{"compound": "Mg4Ag3Sn(11-20) slab", "space_group": "R-3m, rhombohedral", "system": "11.8-Å-thick slab", "method": "HSEsol", "average DOS within approximately ±0.2 eV of the Fermi level [states/eV per atom]": 0.309}